Calculated properties

When AlAuZr in #187 is calculated with DFT-r2SCAN, the real part of the dielectric constant at a wavelength of 633 nm is 5.9 and the optical dielectric constant (imaginary part, 633 nm) is 21.